Computed values

Crystal	Space group	Method	Result
Sr2MgZnN	P4/mmm	LDA	electronic DOS in a window of about ±0.2 eV centered on the Fermi energy 0.627 states/eV per atom
Zr2InGa intermetallic	P4/mmm, #123	r²SCAN-L	electronic DOS in a window of about ±0.2 eV centered on the Fermi energy 0.659 states/eV per atom; mean magnitude of the group velocity on the Fermi surface 4.170 10⁵ m/s
Ti2HfC2N	P3m1, #156	r²SCAN-L	electronic DOS in a window of about ±0.2 eV centered on the Fermi energy 0.221 states/eV per atom
Rh2Sr2GeSi	P4mm, #99	r²SCAN	electronic DOS in a window of about ±0.2 eV centered on the Fermi energy 0.494 states/eV per atom; direction-averaged Drude plasma frequency 3.395 eV; Drude plasma frequency for light polarized in the basal plane 3.183 eV; Drude plasma energy ħω_p along the c axis 3.782 eV; bulk resistivity × MFP, directional mean 21.68 10⁻¹⁶ Ω m²; in-plane ρλ product 23.93 10⁻¹⁶ Ω m²